First-principles data

According to r2SCAN+SOC, Ta$_3$VPt$_4$ [I4/mmm, no. 139] has a formation energy of -0.66 eV/atom.